germanium-tellurium-selenium-sulfur glass (14 at.% Ge, 16 at.% Te, 23 at.% Se and 47 at.% S)
functional: r2SCAN with HSE06's shift
remark: a learned potential made the glass; this method failed a lab check: Tauc gap, between like materials
calculated Tauc gap: 1.384 eV

amorphous Sb31Ge11S33Se25
functional: r2SCAN with HSE06's shift
remark: a learned potential made the glass; this method failed a lab check: Tauc gap, between like materials
calculated Tauc gap: 1.550 eV

amorphous Ti53Ta30Nb11Si6 oxide
functional: r2SCAN with HSE06's shift
remark: a learned potential made the glass
calculated Tauc gap: 4.160 eV
refractive index at 633 nm: 2.257

Si₂₃.₇Sr₇.₅Ge₄.₇O₆₄.₂ glass
functional: r2SCAN with HSE06's shift
remark: a learned potential made the glass
calculated Tauc gap: 5.951 eV
refractive index at 633 nm: 1.579

amorphous Si19As9Sb7Se65
functional: r2SCAN with HSE06's shift
remark: a learned potential made the glass; this method failed a lab check: Tauc gap, between like materials
calculated Tauc gap: 2.014 eV

Ta₂₁.₂Zr₅.₁Hf₃.₆O₇₀.₂ glass
functional: r2SCAN with HSE06's shift
remark: a learned potential made the glass
calculated Tauc gap: 4.749 eV
refractive index at 633 nm: 2.132

amorphous Al32Hf31Si26Sc11 oxide
functional: r2SCAN with HSE06's shift
remark: a learned potential made the glass
calculated Tauc gap: 5.940 eV
refractive index at 633 nm: 1.814

Si₁₇.₉B₁₁.₇P₄.₈O₆₅.₅ glass
functional: r2SCAN with HSE06's shift
remark: a learned potential made the glass
calculated Tauc gap: 8.006 eV
refractive index at 633 nm: 1.477

germanium-arsenic-tellurium-sulfur glass (36 at.% Ge, 21 at.% As, 27 at.% Te and 16 at.% S)
functional: r2SCAN with HSE06's shift
remark: a learned potential made the glass; this method failed a lab check: Tauc gap, between like materials
calculated Tauc gap: 0.685 eV

Hf₂₄.₆La₉.₃Zr₁.₈O₅₉.₉N₄.₅ glass
functional: r2SCAN with HSE06's shift
remark: a learned potential made the glass
calculated Tauc gap: 4.549 eV
refractive index at 633 nm: 2.104

Si₁₅.₃La₈.₃Ti₅.₉Te₅.₂O₆₅.₃ glass
functional: r2SCAN with HSE06's shift
remark: a learned potential made the glass
calculated Tauc gap: 4.204 eV
refractive index at 633 nm: 1.876

Ti₂₇.₈Ba₈.₃O₆₃.₉ glass
functional: r2SCAN with HSE06's shift
remark: a learned potential made the glass
calculated Tauc gap: 4.330 eV
refractive index at 633 nm: 2.184

Al₃₀.₈B₉.₂O₆₀ glass
functional: r2SCAN with HSE06's shift
remark: a learned potential made the glass
calculated Tauc gap: 6.013 eV
refractive index at 633 nm: 1.631

amorphous La58Ge24Hf18 oxide
functional: r2SCAN with HSE06's shift
remark: a learned potential made the glass
calculated Tauc gap: 5.418 eV
refractive index at 633 nm: 1.999

amorphous Hf81Zr19 oxide
functional: r2SCAN with HSE06's shift
remark: a learned potential made the glass
calculated Tauc gap: 5.312 eV
refractive index at 633 nm: 2.110

amorphous Si67B33 oxynitride with 14% N
functional: r2SCAN with HSE06's shift
remark: a learned potential made the glass
calculated Tauc gap: 5.890 eV
refractive index at 633 nm: 1.538

Hf₂₈.₃Sr₇.₅O₆₄.₂ glass
functional: r2SCAN with HSE06's shift
remark: a learned potential made the glass
calculated Tauc gap: 5.476 eV
refractive index at 633 nm: 2.013

amorphous Nb39Ti34Hf27 oxide
functional: r2SCAN with HSE06's shift
remark: a learned potential made the glass
calculated Tauc gap: 4.119 eV
refractive index at 633 nm: 2.225

arsenic-antimony-selenium glass (19 at.% As, 31 at.% Sb and 50 at.% Se)
functional: r2SCAN with HSE06's shift
remark: a learned potential made the glass; this method failed a lab check: Tauc gap, between like materials
calculated Tauc gap: 1.108 eV

germanium-tellurium-selenium glass (15 at.% Ge, 8 at.% Te and 77 at.% Se)
functional: r2SCAN with HSE06's shift
remark: a learned potential made the glass; this method failed a lab check: Tauc gap, between like materials
calculated Tauc gap: 1.418 eV

Si₂₄.₃Al₁₃Zr₃.₂O₂₉.₁N₃₀.₃ glass
functional: r2SCAN with HSE06's shift
remark: a learned potential made the glass
calculated Tauc gap: 3.985 eV
refractive index at 633 nm: 1.894

Si₂₃.₉B₇.₇Al₃.₅O₆₄.₈ glass
functional: r2SCAN with HSE06's shift
remark: a learned potential made the glass
calculated Tauc gap: 7.589 eV
refractive index at 633 nm: 1.482

Al₃₅.₁Sc₈.₈O₃₆.₄N₁₉.₆ glass
functional: r2SCAN with HSE06's shift
remark: a learned potential made the glass
calculated Tauc gap: 4.472 eV
refractive index at 633 nm: 1.932

amorphous Si50K28Zn22 oxide
functional: r2SCAN with HSE06's shift
remark: a learned potential made the glass
calculated Tauc gap: 4.583 eV
refractive index at 633 nm: 1.530

amorphous Si91P9 oxide
functional: r2SCAN with HSE06's shift
remark: a learned potential made the glass
calculated Tauc gap: 7.764 eV
refractive index at 633 nm: 1.476

Si₂₃B₉.₂Al₃.₂O₆₄.₆ glass
functional: r2SCAN with HSE06's shift
remark: a learned potential made the glass
calculated Tauc gap: 7.664 eV
refractive index at 633 nm: 1.461

arsenic-tellurium-selenium glass (29 at.% As, 18 at.% Te and 53 at.% Se)
functional: r2SCAN with HSE06's shift
remark: a learned potential made the glass; this method failed a lab check: Tauc gap, between like materials
calculated Tauc gap: 1.135 eV

germanium-selenium-sulfur glass (25 at.% Ge, 70 at.% Se and 5 at.% S)
functional: r2SCAN with HSE06's shift
remark: a learned potential made the glass; this method failed a lab check: Tauc gap, between like materials
calculated Tauc gap: 1.851 eV

Si₂₂.₁Y₁₃.₅O₆₄.₄ glass
functional: r2SCAN with HSE06's shift
remark: a learned potential made the glass
calculated Tauc gap: 6.443 eV
refractive index at 633 nm: 1.689

Si₁₈.₅Al₁₇.₈O₆₃.₇ glass
functional: r2SCAN with HSE06's shift
remark: a learned potential made the glass
calculated Tauc gap: 6.215 eV
refractive index at 633 nm: 1.551

amorphous Hf81Y19 oxide
functional: r2SCAN with HSE06's shift
remark: a learned potential made the glass
calculated Tauc gap: 5.480 eV
refractive index at 633 nm: 2.068

amorphous In48Hf24Sn16W12 oxide
functional: r2SCAN with HSE06's shift
remark: a learned potential made the glass
calculated Tauc gap: 3.496 eV
refractive index at 633 nm: 2.080